First-principles data

Q: What does PET-OMAD-S (machine-learned potential) give for In3Al4AsP6 (R3m)?
A: The bulk modulus is 72 GPa.